[mBEEF] Li4Mn2Br7Cl (P1), two solute atoms near each other (remark: doubtful: it includes the strain energy of another functional's geometry): interaction energy of the pair (negative for attraction) = 0.008 eV
[PBEsol] CdGa6N2P5 (C2), intermediate pair configuration (remark: doubtful: the reference from which the result counts may be unsound): interaction energy of the pair (negative for attraction) = -0.088 eV
[GFN1-xTB (tight binding)] Ge6Si9Sb (C2/m), far pair: interaction energy of the pair (negative for attraction) = 0.184 eV
[LDA] Ga8TaTe7 (P-3m1), two widely spaced dopants (remark: doubtful: it includes the strain energy of another functional's geometry): interaction energy of the pair (negative for attraction) = -2.881 eV
[MACE-MPA-0 (machine-learned potential)] In7RuSb8 (P-4m2), two widely spaced dopants: interaction energy of the pair (negative for attraction) = 0.187 eV
[HSE06+D3(BJ)] Ti3Sn12S15P2Se13 (Cm), two solute atoms near each other (remark: doubtful: it includes the strain energy of another functional's geometry): interaction energy of the pair (negative for attraction) = -0.317 eV
[r2SCAN+rVV10] Ga7NiSb8 (Fmm2), two solute atoms near each other (remark: doubtful): interaction energy of the pair (negative for attraction) = 0.015 eV
[HISS] Pt2Ni4Al5Ga (I4mm), two solute atoms near each other (remark: doubtful: it includes the strain energy of another functional's geometry): interaction energy of the pair (negative for attraction) = 0.203 eV